Relaxed structures from a DFT study of CH3NH adsorbed on Mo/Si-terminated tetragonal MoSi2(110)

They can include metastable forms and reference structures, such as a clean host or a free molecule. Learned potentials proposed many of the starting structures, and made any amorphous part.

A slab (CH4Mo28NSi56), relaxed in rev-vdW-DF2 with the first 42 atoms held:
90
Lattice="12.0174 0 0 -6.0044 10.4182 0 0 0 25" pbc="T T F"
Si 10.746 0.245 6
Mo 8.155 0.744 6
Si 5.564 1.243 6
Si 3.021 1.733 6
Mo 0.43 2.232 6
Si 9.857 2.732 6
Si 7.314 3.222 6
Mo 4.723 3.721 6
Si 2.132 4.22 6
Si -0.411 4.71 6
Mo -3.002 5.209 6
Si 6.424 5.708 6
Si 3.881 6.198 6
Mo 1.29 6.697 6
Si -1.301 7.197 6
Si -3.844 7.686 6
Mo 5.583 8.186 6
Si 2.992 8.685 6
Si 0.449 9.175 6
Mo -2.142 9.674 6
Si -4.733 10.173 6
Mo 0 0 8.274
Si 9.426 0.499 8.274
Si 6.884 0.989 8.274
Mo 4.293 1.488 8.274
Si 1.702 1.988 8.274
Si -0.841 2.477 8.274
Mo 8.585 2.977 8.274
Si 5.994 3.476 8.274
Si 3.451 3.966 8.274
Mo 0.86 4.465 8.274
Si -1.731 4.964 8.274
Si 7.744 5.454 8.274
Mo 5.153 5.953 8.274
Si 2.562 6.452 8.274
Si 0.019 6.942 8.274
Mo -2.572 7.441 8.274
Si 6.854 7.941 8.274
Si 4.312 8.431 8.274
Mo 1.721 8.93 8.274
Si -0.871 9.429 8.274
Si -3.413 9.919 8.274
Mo 8.154 0.744 10.511
Mo 0.428 2.233 10.516
Mo 4.721 3.723 10.519
Mo 9.008 5.205 10.502
Si 3.89 6.2 10.548
Mo 1.288 6.692 10.541
Mo 5.595 8.192 10.512
Mo -2.138 9.676 10.524
Si 10.745 0.244 10.571
Si 5.563 1.243 10.573
Si 3.023 1.735 10.565
Si 9.854 2.728 10.563
Si 7.304 3.217 10.562
Si 2.13 4.219 10.595
Si -0.397 4.707 10.586
Si 6.431 5.71 10.56
Si -1.296 7.189 10.574
Si -3.839 7.688 10.565
Si 2.997 8.691 10.559
Si 0.449 9.167 10.579
Si -4.728 10.178 10.567
Mo 0.013 0.017 12.718
Mo 4.28 1.496 12.727
Mo 8.564 2.967 12.707
Si -1.798 4.947 12.742
Mo 5.169 5.974 12.702
Mo -2.562 7.425 12.711
Mo 1.744 8.929 12.715
Si 9.406 0.516 12.824
Si 6.91 0.973 12.816
Si 1.684 2.035 12.797
Si -0.841 2.477 12.823
Si 5.951 3.499 12.836
Mo 0.835 4.458 12.799
Si 7.757 5.442 12.822
Si 2.623 6.5 12.752
Si 6.845 7.952 12.83
Si 4.357 8.44 12.819
Si -3.396 9.901 12.821
Si 3.484 3.986 12.854
Si -0.891 9.445 12.856
Si 0.032 7.072 13.061
N 0.308 5.935 14.513
H -0.617 5.663 14.871
H 2.16 6.576 15.327
C 1.19 6.19 15.671
H 1.367 5.251 16.218
H 0.741 6.932 16.351

A slab (CH4Mo28NSi56), relaxed in rev-vdW-DF2 with the first 42 atoms held:
90
Lattice="12.0174 0 0 -6.0044 10.4182 0 0 0 25" pbc="T T F"
Si 10.746 0.245 6
Mo 8.155 0.744 6
Si 5.564 1.243 6
Si 3.021 1.733 6
Mo 0.43 2.232 6
Si 9.857 2.732 6
Si 7.314 3.222 6
Mo 4.723 3.721 6
Si 2.132 4.22 6
Si -0.411 4.71 6
Mo -3.002 5.209 6
Si 6.424 5.708 6
Si 3.881 6.198 6
Mo 1.29 6.697 6
Si -1.301 7.197 6
Si -3.844 7.686 6
Mo 5.583 8.186 6
Si 2.992 8.685 6
Si 0.449 9.175 6
Mo -2.142 9.674 6
Si -4.733 10.173 6
Mo 0 0 8.274
Si 9.426 0.499 8.274
Si 6.884 0.989 8.274
Mo 4.293 1.488 8.274
Si 1.702 1.988 8.274
Si -0.841 2.477 8.274
Mo 8.585 2.977 8.274
Si 5.994 3.476 8.274
Si 3.451 3.966 8.274
Mo 0.86 4.465 8.274
Si -1.731 4.964 8.274
Si 7.744 5.454 8.274
Mo 5.153 5.953 8.274
Si 2.562 6.452 8.274
Si 0.019 6.942 8.274
Mo -2.572 7.441 8.274
Si 6.854 7.941 8.274
Si 4.312 8.431 8.274
Mo 1.721 8.93 8.274
Si -0.871 9.429 8.274
Si -3.413 9.919 8.274
Mo 8.149 0.74 10.505
Si 3.031 1.734 10.546
Mo 0.426 2.225 10.546
Mo 4.735 3.728 10.507
Mo -2.998 5.213 10.523
Mo 1.29 6.695 10.512
Mo 5.58 8.182 10.511
Mo -2.144 9.677 10.523
Si 10.759 0.239 10.584
Si 5.574 1.246 10.563
Si 9.86 2.725 10.57
Si 7.318 3.225 10.56
Si 2.135 4.225 10.56
Si -0.411 4.701 10.582
Si 6.43 5.712 10.566
Si 3.879 6.197 10.569
Si -1.302 7.196 10.573
Si -3.842 7.689 10.565
Si 2.991 8.681 10.562
Si 0.441 9.171 10.565
Si -4.74 10.172 10.601
Si 9.372 0.491 12.748
Mo 4.312 1.516 12.703
Si 1.788 2.05 12.749
Mo 8.587 2.967 12.706
Mo 0.878 4.458 12.722
Mo 5.165 5.972 12.715
Mo -2.582 7.45 12.727
Mo 1.705 8.919 12.707
Si 6.911 0.975 12.835
Si 5.985 3.489 12.823
Si 3.502 3.986 12.812
Si 7.764 5.443 12.822
Si 2.537 6.464 12.824
Si 0.048 6.931 12.816
Si 6.834 7.983 12.793
Si 4.313 8.43 12.813
Si -0.916 9.455 12.84
Mo 5.984 10.404 12.805
Si -1.753 4.976 12.857
Si -3.382 9.941 12.858
Si -0.878 2.585 13.052
N -0.431 1.506 14.513
H 0.444 1.86 14.915
H 9.67 0.937 15.24
C 10.674 1.165 15.625
H 11.045 0.278 16.159
H 10.588 2.009 16.329

A slab (CH4Mo28NSi56), relaxed in rev-vdW-DF2 with the first 42 atoms held:
90
Lattice="12.0174 0 0 -6.0044 10.4182 0 0 0 25" pbc="T T F"
Si 10.746 0.245 6
Mo 8.155 0.744 6
Si 5.564 1.243 6
Si 3.021 1.733 6
Mo 0.43 2.232 6
Si 9.857 2.732 6
Si 7.314 3.222 6
Mo 4.723 3.721 6
Si 2.132 4.22 6
Si -0.411 4.71 6
Mo -3.002 5.209 6
Si 6.424 5.708 6
Si 3.881 6.198 6
Mo 1.29 6.697 6
Si -1.301 7.197 6
Si -3.844 7.686 6
Mo 5.583 8.186 6
Si 2.992 8.685 6
Si 0.449 9.175 6
Mo -2.142 9.674 6
Si -4.733 10.173 6
Mo 0 0 8.274
Si 9.426 0.499 8.274
Si 6.884 0.989 8.274
Mo 4.293 1.488 8.274
Si 1.702 1.988 8.274
Si -0.841 2.477 8.274
Mo 8.585 2.977 8.274
Si 5.994 3.476 8.274
Si 3.451 3.966 8.274
Mo 0.86 4.465 8.274
Si -1.731 4.964 8.274
Si 7.744 5.454 8.274
Mo 5.153 5.953 8.274
Si 2.562 6.452 8.274
Si 0.019 6.942 8.274
Mo -2.572 7.441 8.274
Si 6.854 7.941 8.274
Si 4.312 8.431 8.274
Mo 1.721 8.93 8.274
Si -0.871 9.429 8.274
Si -3.413 9.919 8.274
Mo 8.155 0.742 10.512
Mo 0.427 2.229 10.511
Mo 4.721 3.724 10.523
Mo 9.009 5.205 10.505
Si 3.892 6.199 10.546
Mo 1.286 6.69 10.547
Mo 5.596 8.193 10.507
Mo -2.138 9.678 10.523
Si 10.743 0.244 10.569
Si 5.563 1.243 10.573
Si 3.022 1.736 10.565
Si 9.855 2.728 10.562
Si 7.306 3.218 10.565
Si 2.125 4.219 10.602
Si -0.398 4.704 10.585
Si 6.435 5.711 10.563
Si -1.297 7.19 10.57
Si -3.84 7.69 10.559
Si 2.995 8.69 10.56
Si 0.449 9.166 10.582
Si -4.727 10.177 10.566
Mo 0.012 0.019 12.715
Mo 4.282 1.497 12.727
Mo 8.57 2.966 12.707
Si -1.785 4.957 12.749
Mo 5.172 5.982 12.703
Si 2.649 6.515 12.749
Mo -2.571 7.433 12.705
Mo 1.738 8.923 12.722
Si 9.402 0.511 12.824
Si 6.913 0.978 12.816
Si 1.681 2.03 12.793
Si -0.84 2.477 12.813
Si 5.949 3.502 12.84
Mo 0.832 4.451 12.805
Si 7.771 5.44 12.835
Si 6.845 7.955 12.823
Si 4.362 8.451 12.812
Si -3.394 9.908 12.822
Si 3.483 3.988 12.859
Si -0.893 9.442 12.856
Si -0.018 7.051 13.051
N 0.428 5.972 14.512
H 1.302 6.327 14.915
H -1.488 5.396 15.237
C -0.486 5.631 15.624
H -0.111 4.747 16.161
H -0.578 6.477 16.325

A slab (CH4Mo28NSi56), relaxed in rev-vdW-DF2 with the first 42 atoms held:
90
Lattice="12.0174 0 0 -6.0044 10.4182 0 0 0 25" pbc="T T F"
Si 10.746 0.245 6
Mo 8.155 0.744 6
Si 5.564 1.243 6
Si 3.021 1.733 6
Mo 0.43 2.232 6
Si 9.857 2.732 6
Si 7.314 3.222 6
Mo 4.723 3.721 6
Si 2.132 4.22 6
Si -0.411 4.71 6
Mo -3.002 5.209 6
Si 6.424 5.708 6
Si 3.881 6.198 6
Mo 1.29 6.697 6
Si -1.301 7.197 6
Si -3.844 7.686 6
Mo 5.583 8.186 6
Si 2.992 8.685 6
Si 0.449 9.175 6
Mo -2.142 9.674 6
Si -4.733 10.173 6
Mo 0 0 8.274
Si 9.426 0.499 8.274
Si 6.884 0.989 8.274
Mo 4.293 1.488 8.274
Si 1.702 1.988 8.274
Si -0.841 2.477 8.274
Mo 8.585 2.977 8.274
Si 5.994 3.476 8.274
Si 3.451 3.966 8.274
Mo 0.86 4.465 8.274
Si -1.731 4.964 8.274
Si 7.744 5.454 8.274
Mo 5.153 5.953 8.274
Si 2.562 6.452 8.274
Si 0.019 6.942 8.274
Mo -2.572 7.441 8.274
Si 6.854 7.941 8.274
Si 4.312 8.431 8.274
Mo 1.721 8.93 8.274
Si -0.871 9.429 8.274
Si -3.413 9.919 8.274
Mo 8.155 0.745 10.51
Mo 0.431 2.231 10.514
Mo 4.728 3.737 10.526
Mo -3.003 5.211 10.525
Mo 1.292 6.696 10.526
Mo 5.578 8.168 10.528
Mo -2.142 9.675 10.514
Si 10.746 0.247 10.564
Si 5.564 1.242 10.562
Si 3.02 1.732 10.565
Si 9.859 2.731 10.567
Si 7.316 3.221 10.562
Si 2.128 4.219 10.559
Si -0.415 4.708 10.577
Si 6.417 5.709 10.59
Si 3.886 6.197 10.589
Si -1.297 7.197 10.575
Si -3.84 7.688 10.56
Si 2.99 8.685 10.561
Si 0.447 9.176 10.567
Si -4.733 10.174 10.564
Mo 4.301 1.51 12.712
Mo 8.584 2.971 12.713
Mo 0.864 4.449 12.717
Mo -2.575 7.458 12.719
Mo 1.721 8.938 12.713
Mo 6.006 10.395 12.713
Si 9.396 0.504 12.826
Si 6.912 0.986 12.822
Si 1.665 1.978 12.834
Si -0.812 2.474 12.825
Si 5.998 3.428 12.807
Si 3.431 3.918 12.79
Si 7.788 5.449 12.818
Si 2.513 6.462 12.829
Si 6.879 7.99 12.795
Si 4.307 8.483 12.804
Si -0.899 9.435 12.823
Si -3.377 9.93 12.831
Si -1.772 4.976 12.871
Mo 5.156 5.953 12.909
Si 0.055 6.931 12.86
N 5.182 5.997 14.905
H 4.321 6.262 15.389
H 6.924 4.992 15.547
C 6.268 5.826 15.851
H 6.907 6.733 15.896
H 5.895 5.622 16.867
